First-principles data

| Compound | Symmetry | System | Method | Remark | Result |
|---|---|---|---|---|---|
| Cu | #225 | free-standing (100) slab, 0.72 nm thick,, thickness: 4 atomic layers, top-side adsorbate: ordered F at 7.8 atoms/nm², temperature: 300 K, transport direction: [011] | r2SCAN | not checked against measurements | ballistic conductance per width 5.81 G₀/nm; ballistic conductance per cross-sectional area 0.629 ×10¹⁵ S/m²; ratio to the bulk's ballistic conductance per area 0.536; ratio to the bulk's conductivity (at the same constant relaxation time) 0.370; ratio to the clean film's ballistic conductance (along the same crystal direction) 0.513 |
| Ir | #225 | free-standing (111) slab, 1.11 nm thick,, thickness: 5 atomic layers, top-side adsorbate: ordered O at 7.8 atoms/nm², temperature: 300 K, transport direction: [1-21] | RPBE on rescaled r²SCAN geometries | not checked against measurements | ballistic conductance per width (Fermi level shifted by -0.2 eV) 21.0 G₀/nm; ballistic conductance per width (Fermi level shifted by -0.1 eV) 21.1 G₀/nm; ballistic conductance per width (Fermi level shifted by +0.1 eV) 20.2 G₀/nm; ballistic conductance per width (Fermi level shifted by +0.2 eV) 18.7 G₀/nm |
| Mo | #229 | free-standing (110) slab, 4.01 nm thick,, 18-layer slab at 300 K, current in the [1-1-1] direction | PBEsol + non-self-consistent spin-orbit coupling on rescaled r²SCAN geometries | not checked against measurements | ballistic conductance per width 66.0 G₀/nm; ballistic conductance per cross-sectional area 1.28 ×10¹⁵ S/m²; ratio to the bulk's ballistic conductance per area 1.00; ratio to the bulk's conductivity (at the same constant relaxation time) 0.893 |
| MoP | #187 | free-standing (10-10) slab, 1.68 nm thick,, asymmetric slab of 12 atomic layers, P-terminated top surface, T = 300 K, transport along [0001] | PBEsol on rescaled r²SCAN geometries | not checked against measurements | ballistic conductance per width 11.9 G₀/nm; ballistic conductance per cross-sectional area 0.553 ×10¹⁵ S/m²; ratio to the bulk's ballistic conductance per area 0.729; ratio to the bulk's conductivity (at the same constant relaxation time) 0.458 |
| RuAl | Pm-3m | free-standing 1.9 nm thick (110) film, 9 atomic layers, with 7.9 N atoms/nm² adsorbed in an ordered layer on the top face, 300 K, current along [001] | r2SCAN | not checked against measurements | ballistic conductance per width (Fermi level shifted by -0.2 eV) 26.4 G₀/nm; ballistic conductance per width (Fermi level shifted by -0.1 eV) 27.0 G₀/nm; ballistic conductance per width (Fermi level shifted by +0.1 eV) 22.5 G₀/nm; ballistic conductance per width (Fermi level shifted by +0.2 eV) 20.0 G₀/nm |